According to LDA, the (110) surface of Ru5Nb2Ti3 (P4/mmm, no. 123) (6.5-Å-thick slab) (remark: doubtful: it includes the strain energy of another functional's geometry) has a surface formation energy of 2.89 J/m².
At the HSEsol level, the (11-20) surface of B8 BaO (11.2-Å-thick slab) (remark: doubtful: it includes the strain energy of another functional's geometry) shows a surface formation energy of 0.65 J/m².
At the r2SCAN level, the (001) surface of Ta4InSe4S4 (F-43m) (5.2 Å film) shows a surface formation energy of 0.42 J/m².
According to HSE06, the (110) surface of AgAuSc (P4/mmm, no. 123) (7.4-Å-thick slab) (remark: doubtful: it includes the strain energy of another functional's geometry) has a surface formation energy of 1.20 J/m².
According to HISS, the (010) surface of Zn2HgSSe2 (Cm, no. 8) (8.0-Å-thick slab) (remark: doubtful: it includes the strain energy of another functional's geometry) has a surface formation energy of 0.32 J/m².
At the MS-PBEl level, the (100) surface of Sn5SSe4 (C2/m) (12.1 Å film) (remark: doubtful: it includes the strain energy of another functional's geometry) shows a surface formation energy of 0.10 J/m².
At the optB88-vdW level, the (001) surface of PdBiTe (P213) (13.3 Å film) (remark: doubtful: it includes the strain energy of another functional's geometry) shows a surface formation energy of 0.58 J/m².
At the PBEsol level, the (010) surface of PdIrLa2 (Amm2, no. 38) (7.9-Å-thick slab) shows a surface formation energy of 1.17 J/m².